Computed values

2H-AlN, Ca_Al–Ca_Al, charge -1, spin 1/2, about Cs symmetry, nucleus: N with 4 Al at 1.88 to 1.91 Å, 2.89 Å from the atom with the most spin, mean of 2 alike; r2SCAN on HSE06 geometries (remark: in a test radical the isotropic part was over 25% off the all-electron value); ¹⁴N isotropic hyperfine coupling constant 1.30 MHz; axial part b of the ¹⁴N hyperfine interaction (A∥ = a_iso + 2b) 1.18 MHz
wurtzite GaN in #186, Al_Ga–Cd_Ga, charge 0, spin 1/2, about Cs symmetry, nucleus: N with 3 Ga at 1.94 to 1.95 Å and 1 Cd at 2.26 Å, with the most spin; PBEsol on HSE06 geometries; ¹⁴N isotropic hyperfine coupling constant 8.28 MHz; axial part b of the ¹⁴N hyperfine interaction (A∥ = a_iso + 2b) 12.9 MHz; quadrupolar coupling constant CQ for nitrogen-14 1.23 MHz; atomic spin population (Voronoi partitioning) 0.272 electrons
BN in #216, C_B–O_N, charge +1, spin 1/2, about C3v symmetry, nucleus: N with 1 C at 1.44 Å and 3 B at 1.58 to 1.60 Å, 1.44 Å from the atom with the most spin, mean of 3 alike; hybrid DFT (HSE06); ¹⁴N isotropic hyperfine coupling constant -5.30 MHz; axial part b of the ¹⁴N hyperfine interaction (A∥ = a_iso + 2b) 1.98 MHz; quadrupolar coupling constant CQ for nitrogen-14 2.47 MHz; asymmetry parameter η 0.16; atomic spin population (Voronoi partitioning) 0.018 electrons; l = 0 projected spin population in the atom's PAW sphere -0.002 electrons